Computed values

With r²SCAN, we obtain for monoclinic barium strontium tin sulfide (BaSr3SnS5) (Cm) (remark: doubtful: the cell and its end members may not have kept one structure) a ΔE_mix vs. I4/m Sr4SnS5 and I4/m Ba4SnS5 of 9.484 meV/atom.